Within rVV10, Hg2Ga2S3Se in Cm (in the unit cell of In2Ga2S3Se) is found to have a lowest ω_opt(Γ) (< 0 if imaginary) of 25.82 1/cm.